Relaxed structures from a DFT study of the etch step (*GeH)(*Si)2Si(OH) + HBr(g) → (*GeH)(*Si)2SiBr + H2O(g) (HBr replacing OH) on Si0.5Ge0.5(100), with OH on each dimer's Si and H on its Ge, on alternate sides of the row

They can include metastable forms, forms that only their symmetry keeps from distorting, and reference structures, such as a clean host or a free molecule. Many lattices were held, and may come from another functional. Learned potentials proposed many of the starting structures, and made any amorphous part.

A slab (1 Br, 28 Ge, 25 H, 4 O and 28 Si atoms), relaxed in r2SCAN+rVV10 with the first 32 atoms held:
86
Lattice="11.0667 0 0 0 11.0667 0 0 0 27.5" pbc="T T F"
H 3.598 0.842 6.015
H 9.121 0.841 6.005
H 4.704 1.916 6.021
H 10.257 1.954 6.036
H 0.807 3.582 6.037
H 6.372 3.599 6.017
H 1.93 4.685 6.029
H 7.483 4.721 6.046
H 9.133 6.326 6.044
H 3.584 6.371 6
H 4.724 7.489 6.036
H 10.237 7.505 6.044
H 0.831 9.102 6.049
H 6.342 9.119 6.042
H 1.928 10.234 6.017
H 7.467 10.225 6.018
Ge 2.767 0 6.959
Ge 8.3 0 6.959
Si 0 2.767 6.959
Ge 5.533 2.767 6.959
Ge 2.767 5.533 6.959
Si 8.3 5.533 6.959
Si 0 8.3 6.959
Si 5.533 8.3 6.959
Si 1.383 1.383 8.343
Ge 6.917 1.383 8.343
Si 4.15 4.15 8.343
Ge 9.683 4.15 8.343
Si 1.383 6.917 8.343
Si 6.917 6.917 8.343
Ge 4.15 9.683 8.343
Ge 9.683 9.683 8.343
Si 2.718 2.812 9.673
Si 0.052 5.515 9.705
Ge 5.536 5.531 9.727
Ge 2.753 8.279 9.745
Si 8.256 8.303 9.688
Si 5.547 11.051 9.718
Ge 0.001 0.044 9.766
Ge 8.334 2.738 9.792
Ge 4.111 1.392 10.99
Ge 9.662 6.9 10.993
Si 1.363 4.129 11.136
Si 6.937 4.159 11.074
Si 1.396 9.698 11.069
Si 9.721 1.4 11.236
Ge 4.158 6.915 11.225
Ge 6.908 9.671 11.168
Ge 5.527 2.779 12.387
Si 8.284 5.536 12.373
Ge 11.051 8.32 12.385
Si 2.772 11.052 12.366
Ge 8.339 0.001 12.641
Si 0.036 2.769 12.586
Ge 2.721 5.49 12.622
Si 5.541 8.303 12.631
Si 1.458 1.293 13.822
Si 6.978 6.841 13.836
Si 4.095 9.762 13.832
Ge 9.642 4.236 13.883
Si 9.76 9.609 13.927
Ge 6.831 1.436 13.951
Ge 4.207 4.082 13.974
Ge 1.284 6.972 13.954
Si 0.519 10.576 15.046
Si 5.009 0.419 15.129
Si 6.039 5.101 15.135
Ge 8.779 7.781 15.13
Ge 2.289 8.863 15.127
Ge 3.266 2.157 15.161
Ge 7.763 3.339 15.174
Si 10.518 6.044 15.186
H 2.815 2.48 16.608
H 8.165 2.986 16.627
H 8.315 8.159 16.556
H 2.685 8.556 16.586
O 5.369 10.906 16.639
O 0.079 11.005 16.63
O 5.559 5.548 16.656
O 10.842 5.543 16.724
H 0.6 0.645 17.031
H 6.122 6.166 17.132
H 5.846 0.427 17.234
H 11.028 6.258 17.351
H 11.051 9.717 17.658
Br 10.999 8.553 18.573

A slab (1 Br, 28 Ge, 25 H, 4 O and 28 Si atoms), relaxed in r2SCAN+rVV10 with the first 32 atoms held:
86
Lattice="11.0667 0 0 0 11.0667 0 0 0 27.5" pbc="T T F"
H 3.598 0.842 6.015
H 9.121 0.841 6.005
H 4.704 1.916 6.021
H 10.257 1.954 6.036
H 0.807 3.582 6.037
H 6.372 3.599 6.017
H 1.93 4.685 6.029
H 7.483 4.721 6.046
H 9.133 6.326 6.044
H 3.584 6.371 6
H 4.724 7.489 6.036
H 10.237 7.505 6.044
H 0.831 9.102 6.049
H 6.342 9.119 6.042
H 1.928 10.234 6.017
H 7.467 10.225 6.018
Ge 2.767 0 6.959
Ge 8.3 0 6.959
Si 0 2.767 6.959
Ge 5.533 2.767 6.959
Ge 2.767 5.533 6.959
Si 8.3 5.533 6.959
Si 0 8.3 6.959
Si 5.533 8.3 6.959
Si 1.383 1.383 8.343
Ge 6.917 1.383 8.343
Si 4.15 4.15 8.343
Ge 9.683 4.15 8.343
Si 1.383 6.917 8.343
Si 6.917 6.917 8.343
Ge 4.15 9.683 8.343
Ge 9.683 9.683 8.343
Si 2.719 2.809 9.675
Si 0.055 5.508 9.704
Ge 5.538 5.529 9.724
Ge 2.755 8.279 9.746
Si 8.254 8.304 9.686
Si 5.54 11.055 9.721
Ge 0.003 0.045 9.764
Ge 8.336 2.74 9.793
Ge 4.103 1.391 11.004
Ge 9.657 6.891 10.982
Si 1.36 4.118 11.14
Si 6.937 4.161 11.075
Si 1.404 9.707 11.068
Si 9.732 1.408 11.235
Ge 4.16 6.911 11.222
Ge 6.907 9.675 11.164
Ge 5.528 2.782 12.389
Si 8.286 5.535 12.375
Ge 11.05 8.318 12.356
Si 2.753 11.063 12.394
Ge 8.341 0.015 12.627
Si 0.042 2.764 12.611
Ge 2.73 5.472 12.616
Si 5.54 8.306 12.625
Si 6.974 6.844 13.828
Si 4.103 9.766 13.831
Si 1.462 1.311 13.887
Ge 6.84 1.44 13.948
Ge 9.638 4.229 13.894
Ge 1.287 6.968 13.918
Si 9.761 9.614 13.89
Ge 4.208 4.071 13.986
Si 0.524 10.538 15.035
Si 5.029 0.416 15.128
Si 6.036 5.108 15.132
Si 10.508 6.078 15.139
Ge 8.775 7.805 15.104
Ge 2.295 8.843 15.109
Ge 3.292 2.15 15.2
Ge 7.759 3.345 15.181
O 0.165 2.956 16.184
H 8.358 8.177 16.549
H 8.143 2.99 16.639
O 5.563 5.585 16.649
H 2.649 8.522 16.579
O 5.419 10.877 16.624
H 2.92 2.473 16.661
H 0.092 3.78 16.691
O 10.848 5.627 16.717
H 0.04 2.228 16.807
H 6.112 6.246 17.084
H 5.911 0.392 17.213
Br 11.01 10.888 17.219
H 0.236 6.283 17.256

A slab (1 Br, 28 Ge, 25 H, 4 O and 28 Si atoms), relaxed in r2SCAN+rVV10 with the first 32 atoms held:
86
Lattice="11.0667 0 0 0 11.0667 0 0 0 27.5" pbc="T T F"
H 3.598 0.842 6.015
H 9.121 0.841 6.005
H 4.704 1.916 6.021
H 10.257 1.954 6.036
H 0.807 3.582 6.037
H 6.372 3.599 6.017
H 1.93 4.685 6.029
H 7.483 4.721 6.046
H 9.133 6.326 6.044
H 3.584 6.371 6
H 4.724 7.489 6.036
H 10.237 7.505 6.044
H 0.831 9.102 6.049
H 6.342 9.119 6.042
H 1.928 10.234 6.017
H 7.467 10.225 6.018
Ge 2.767 0 6.959
Ge 8.3 0 6.959
Si 0 2.767 6.959
Ge 5.533 2.767 6.959
Ge 2.767 5.533 6.959
Si 8.3 5.533 6.959
Si 0 8.3 6.959
Si 5.533 8.3 6.959
Si 1.383 1.383 8.343
Ge 6.917 1.383 8.343
Si 4.15 4.15 8.343
Ge 9.683 4.15 8.343
Si 1.383 6.917 8.343
Si 6.917 6.917 8.343
Ge 4.15 9.683 8.343
Ge 9.683 9.683 8.343
Si 2.723 2.811 9.673
Si 0.052 5.516 9.705
Ge 5.536 5.528 9.725
Ge 2.755 8.276 9.747
Si 8.255 8.305 9.689
Si 5.548 11.051 9.718
Ge 0.001 0.041 9.764
Ge 8.332 2.738 9.792
Ge 4.119 1.393 10.993
Ge 9.662 6.903 10.993
Si 1.366 4.13 11.131
Si 6.934 4.158 11.074
Si 1.398 9.697 11.067
Si 9.719 1.395 11.231
Ge 4.163 6.912 11.226
Ge 6.904 9.669 11.172
Ge 5.533 2.777 12.398
Si 8.276 5.543 12.366
Ge 11.052 8.321 12.386
Si 2.773 11.052 12.36
Si 0.036 2.766 12.568
Ge 2.73 5.483 12.624
Si 5.536 8.303 12.641
Ge 8.339 11.063 12.642
Si 1.457 1.296 13.808
Si 6.977 6.839 13.846
Si 4.091 9.773 13.836
Ge 9.642 4.236 13.852
Ge 1.295 6.976 13.948
Si 9.753 9.602 13.932
Ge 6.835 1.426 13.964
Ge 4.216 4.082 13.991
Si 0.5 10.595 15.04
Ge 8.785 7.764 15.139
Ge 2.271 8.882 15.125
Si 5.01 0.421 15.152
Ge 3.259 2.151 15.162
Ge 7.788 3.325 15.171
Si 6.077 5.08 15.152
Si 10.538 6.038 15.16
O 0.035 -0.001 16.598
H 2.799 2.474 16.606
H 8.202 3.011 16.628
H 8.355 8.137 16.575
H 2.654 8.57 16.591
O 5.816 5.473 16.74
O 11.014 5.621 16.69
O 5.348 10.976 16.681
H 5.28 6.25 16.927
H 6.262 0.001 16.994
H 0.682 0.496 17.113
H 9.634 0.016 17.333
H 10.334 5.296 17.29
Br 8.41 0.072 18.159

A slab (1 Br, 28 Ge, 25 H, 4 O and 28 Si atoms), relaxed in r2SCAN+rVV10 with the first 32 atoms held:
86
Lattice="11.0667 0 0 0 11.0667 0 0 0 27.5" pbc="T T F"
H 3.598 0.842 6.015
H 9.121 0.841 6.005
H 4.704 1.916 6.021
H 10.257 1.954 6.036
H 0.807 3.582 6.037
H 6.372 3.599 6.017
H 1.93 4.685 6.029
H 7.483 4.721 6.046
H 9.133 6.326 6.044
H 3.584 6.371 6
H 4.724 7.489 6.036
H 10.237 7.505 6.044
H 0.831 9.102 6.049
H 6.342 9.119 6.042
H 1.928 10.234 6.017
H 7.467 10.225 6.018
Ge 2.767 0 6.959
Ge 8.3 0 6.959
Si 0 2.767 6.959
Ge 5.533 2.767 6.959
Ge 2.767 5.533 6.959
Si 8.3 5.533 6.959
Si 0 8.3 6.959
Si 5.533 8.3 6.959
Si 1.383 1.383 8.343
Ge 6.917 1.383 8.343
Si 4.15 4.15 8.343
Ge 9.683 4.15 8.343
Si 1.383 6.917 8.343
Si 6.917 6.917 8.343
Ge 4.15 9.683 8.343
Ge 9.683 9.683 8.343
Si 2.72 2.811 9.673
Si 0.052 5.514 9.705
Ge 5.537 5.53 9.726
Ge 2.754 8.278 9.745
Si 8.255 8.303 9.688
Si 5.546 11.051 9.718
Ge 0.001 0.044 9.765
Ge 8.334 2.739 9.791
Ge 4.112 1.392 10.992
Ge 9.662 6.9 10.991
Si 1.366 4.127 11.136
Si 6.937 4.159 11.073
Si 1.398 9.7 11.068
Si 9.72 1.4 11.234
Ge 4.161 6.915 11.224
Ge 6.906 9.671 11.169
Ge 5.532 2.777 12.387
Si 8.284 5.537 12.371
Ge 11.053 8.321 12.379
Si 2.767 11.057 12.37
Ge 8.34 0 12.638
Si 0.038 2.765 12.583
Ge 2.726 5.489 12.62
Si 5.54 8.305 12.635
Si 1.453 1.295 13.835
Si 6.982 6.842 13.838
Si 4.093 9.769 13.834
Ge 9.645 4.233 13.875
Ge 1.286 6.97 13.946
Si 9.766 9.614 13.923
Ge 6.829 1.429 13.954
Ge 4.212 4.081 13.971
Si 4.996 0.43 15.135
Si 6.043 5.1 15.135
Ge 8.787 7.783 15.122
Ge 2.292 8.855 15.123
Si 0.532 10.562 15.061
Ge 3.259 2.171 15.166
Ge 7.768 3.335 15.166
Si 10.521 6.042 15.177
H 2.826 2.505 16.612
H 8.175 2.981 16.621
H 8.337 8.155 16.555
H 2.683 8.547 16.583
O 5.348 10.913 16.647
O 5.568 5.541 16.658
O 10.845 5.549 16.717
O 0.233 10.911 16.693
H 10.676 0.553 16.887
H 6.141 6.146 17.14
H 5.586 0.486 17.324
H 11.031 6.266 17.343
H 0.098 9.612 17.743
Br 0.002 8.46 18.658

A slab (1 Br, 28 Ge, 25 H, 4 O and 28 Si atoms), relaxed in r2SCAN+rVV10 with the first 32 atoms held:
86
Lattice="11.0667 0 0 0 11.0667 0 0 0 27.5" pbc="T T F"
H 3.598 0.842 6.015
H 9.121 0.841 6.005
H 4.704 1.916 6.021
H 10.257 1.954 6.036
H 0.807 3.582 6.037
H 6.372 3.599 6.017
H 1.93 4.685 6.029
H 7.483 4.721 6.046
H 9.133 6.326 6.044
H 3.584 6.371 6
H 4.724 7.489 6.036
H 10.237 7.505 6.044
H 0.831 9.102 6.049
H 6.342 9.119 6.042
H 1.928 10.234 6.017
H 7.467 10.225 6.018
Ge 2.767 0 6.959
Ge 8.3 0 6.959
Si 0 2.767 6.959
Ge 5.533 2.767 6.959
Ge 2.767 5.533 6.959
Si 8.3 5.533 6.959
Si 0 8.3 6.959
Si 5.533 8.3 6.959
Si 1.383 1.383 8.343
Ge 6.917 1.383 8.343
Si 4.15 4.15 8.343
Ge 9.683 4.15 8.343
Si 1.383 6.917 8.343
Si 6.917 6.917 8.343
Ge 4.15 9.683 8.343
Ge 9.683 9.683 8.343
Si 2.72 2.811 9.673
Si 0.051 5.515 9.705
Ge 5.537 5.529 9.726
Ge 2.754 8.277 9.745
Si 8.255 8.303 9.688
Si 5.546 11.052 9.717
Ge 0.002 0.043 9.765
Ge 8.333 2.739 9.791
Ge 4.112 1.392 10.992
Ge 9.661 6.901 10.993
Si 1.365 4.128 11.134
Si 6.937 4.158 11.074
Si 1.397 9.698 11.068
Si 9.72 1.4 11.233
Ge 4.161 6.912 11.223
Ge 6.906 9.671 11.168
Ge 5.528 2.778 12.389
Si 8.286 5.534 12.372
Ge 11.051 8.321 12.382
Si 2.771 11.052 12.367
Ge 8.339 0.001 12.637
Si 0.035 2.768 12.581
Ge 2.722 5.489 12.62
Si 5.54 8.303 12.631
Si 1.454 1.294 13.821
Si 6.979 6.839 13.832
Si 4.092 9.761 13.832
Ge 9.643 4.232 13.882
Ge 1.284 6.971 13.947
Si 9.758 9.61 13.924
Ge 6.833 1.434 13.951
Ge 4.207 4.082 13.975
Si 0.513 10.577 15.046
Si 5.009 0.418 15.126
Si 6.042 5.102 15.135
Ge 8.778 7.78 15.123
Ge 2.281 8.865 15.12
Ge 3.264 2.155 15.158
Ge 7.764 3.335 15.175
Si 10.519 6.045 15.18
H 2.82 2.473 16.61
H 8.161 2.985 16.63
H 8.314 8.153 16.551
H 2.673 8.557 16.581
O 5.371 10.906 16.638
O 0.068 10.998 16.63
O 5.572 5.555 16.658
O 10.849 5.553 16.72
H 0.615 0.606 17.051
H 6.112 6.215 17.105
H 5.864 0.422 17.223
H 11.02 6.275 17.344
H 11.004 9.707 17.651
Br 10.941 8.55 18.573

A slab (1 Br, 28 Ge, 23 H, 3 O and 28 Si atoms), relaxed in r2SCAN+rVV10 with the first 32 atoms held:
83
Lattice="11.0667 0 0 0 11.0667 0 0 0 27.5" pbc="T T F"
H 3.598 0.842 6.015
H 9.121 0.841 6.006
H 4.704 1.916 6.021
H 10.257 1.954 6.036
H 0.807 3.582 6.037
H 6.372 3.599 6.017
H 1.93 4.685 6.029
H 7.483 4.721 6.046
H 9.133 6.326 6.044
H 3.584 6.371 6
H 4.724 7.488 6.036
H 10.237 7.505 6.044
H 0.831 9.102 6.049
H 6.342 9.119 6.042
H 1.928 10.234 6.017
H 7.467 10.225 6.018
Ge 2.767 0 6.959
Ge 8.3 0 6.959
Si 0 2.767 6.959
Ge 5.533 2.767 6.959
Ge 2.767 5.533 6.959
Si 8.3 5.533 6.959
Si 0 8.3 6.959
Si 5.533 8.3 6.959
Si 1.383 1.383 8.343
Ge 6.917 1.383 8.343
Si 4.15 4.15 8.343
Ge 9.683 4.15 8.343
Si 1.383 6.917 8.343
Si 6.917 6.917 8.343
Ge 4.15 9.683 8.343
Ge 9.683 9.683 8.343
Si 2.721 2.809 9.675
Si 0.053 5.512 9.704
Ge 5.537 5.53 9.727
Ge 2.755 8.278 9.746
Si 8.254 8.303 9.691
Si 5.546 11.051 9.718
Ge 0.001 0.043 9.766
Ge 8.333 2.74 9.792
Ge 4.116 1.391 10.996
Ge 9.66 6.895 10.99
Si 1.366 4.128 11.137
Si 6.936 4.16 11.075
Si 1.4 9.7 11.069
Si 9.719 1.4 11.233
Ge 4.164 6.917 11.226
Ge 6.902 9.671 11.173
Ge 5.533 2.778 12.392
Si 8.28 5.538 12.376
Ge 11.051 8.318 12.374
Si 2.769 11.057 12.373
Ge 8.334 0.004 12.639
Si 0.035 2.766 12.582
Ge 2.73 5.49 12.62
Si 5.537 8.306 12.646
Si 1.459 1.303 13.827
Si 6.983 6.843 13.849
Si 4.086 9.77 13.849
Ge 9.635 4.226 13.876
Ge 1.288 6.975 13.942
Si 9.759 9.608 13.91
Ge 6.83 1.433 13.963
Ge 4.211 4.081 13.975
Si 0.501 10.588 15.038
Si 4.997 0.433 15.142
Si 6.043 5.097 15.14
Ge 8.799 7.78 15.129
Ge 2.264 8.874 15.135
Ge 3.255 2.172 15.173
Ge 7.769 3.334 15.186
Si 10.53 6.031 15.162
H 2.811 2.514 16.612
H 8.176 2.987 16.638
H 8.365 8.156 16.567
H 2.63 8.562 16.603
O 5.559 5.547 16.662
O 10.865 5.494 16.692
O 5.361 10.916 16.651
Br 10.989 0.152 17.126
H 6.145 6.136 17.148
H 5.79 0.455 17.262
H 0.287 6.087 17.271

A slab (1 Br, 28 Ge, 23 H, 3 O and 28 Si atoms), relaxed in r2SCAN+rVV10 with the first 32 atoms held:
83
Lattice="11.0667 0 0 0 11.0667 0 0 0 27.5" pbc="T T F"
H 3.598 0.842 6.015
H 9.121 0.841 6.005
H 4.704 1.916 6.021
H 10.257 1.954 6.036
H 0.807 3.582 6.037
H 6.372 3.599 6.017
H 1.93 4.685 6.029
H 7.483 4.721 6.046
H 9.133 6.326 6.044
H 3.584 6.371 6
H 4.724 7.489 6.036
H 10.237 7.505 6.044
H 0.831 9.102 6.049
H 6.342 9.119 6.042
H 1.928 10.234 6.017
H 7.467 10.225 6.018
Ge 2.767 0 6.959
Ge 8.3 0 6.959
Si 0 2.767 6.959
Ge 5.533 2.767 6.959
Ge 2.767 5.533 6.959
Si 8.3 5.533 6.959
Si 0 8.3 6.959
Si 5.533 8.3 6.959
Si 1.383 1.383 8.343
Ge 6.917 1.383 8.343
Si 4.15 4.15 8.343
Ge 9.683 4.15 8.343
Si 1.383 6.917 8.343
Si 6.917 6.917 8.343
Ge 4.15 9.683 8.343
Ge 9.683 9.683 8.343
Si 2.721 2.81 9.674
Si 0.053 5.512 9.703
Ge 5.538 5.53 9.726
Ge 2.756 8.278 9.745
Si 8.254 8.303 9.689
Si 5.546 11.05 9.718
Ge 0.001 0.043 9.765
Ge 8.334 2.74 9.791
Ge 4.116 1.392 10.993
Ge 9.661 6.896 10.989
Si 1.366 4.128 11.135
Si 6.938 4.16 11.073
Si 1.401 9.7 11.067
Si 9.719 1.399 11.232
Ge 4.165 6.917 11.226
Ge 6.903 9.671 11.171
Ge 5.533 2.78 12.388
Si 8.282 5.539 12.373
Ge 11.051 8.319 12.372
Si 2.77 11.057 12.37
Ge 8.334 0.005 12.637
Si 0.036 2.765 12.579
Ge 2.73 5.49 12.617
Si 5.538 8.307 12.645
Si 1.461 1.304 13.825
Si 6.985 6.844 13.846
Si 4.087 9.77 13.846
Ge 9.635 4.224 13.871
Ge 1.288 6.974 13.939
Si 9.759 9.608 13.907
Ge 6.828 1.435 13.957
Ge 4.212 4.082 13.972
Si 0.503 10.587 15.033
Si 4.998 0.434 15.139
Si 6.044 5.1 15.136
Ge 8.802 7.779 15.127
Ge 2.265 8.872 15.129
Ge 3.256 2.174 15.17
Ge 7.767 3.334 15.179
Si 10.531 6.026 15.159
H 2.808 2.521 16.606
H 8.177 2.983 16.629
H 8.364 8.157 16.565
H 2.634 8.559 16.597
O 5.366 10.916 16.647
O 10.87 5.481 16.685
O 5.565 5.554 16.658
Br 10.984 0.141 17.122
H 6.125 6.188 17.118
H 5.824 0.446 17.246
H 0.271 6.08 17.275
